| Compound | Symmetry | Theory | Remark | E_f [eV/atom] |
|---|---|---|---|---|
| RaCaScPO6 | F-43m | hybrid DFT (HSE06) | - | -2.80 |
| Lu6Se5 | C2/m | AM05 | doubtful: it includes the strain energy of another functional's geometry | -1.41 |
| Y4Ga3Sn | Pmm2 | PET-OMat-S (machine-learned potential) | - | -0.70 |
| Mg4Zn2STe5 | P3m1 | DFT (r2SCAN) | - | -0.76 |
| Cu2Ga2Se2TeS | P1 | PET-OMAD-S (machine-learned potential) | - | -0.42 |
| TaZn2 | Fd-3m | hybrid DFT (HSE06) | - | -0.10 |
| Pb4PSbBr2 | P2/m | vdW-DF2 | - | -0.52 |
| Ta3Mn5Co3Zn | P3m1 | SevenNet-l3i5 (machine-learned potential) | - | -0.20 |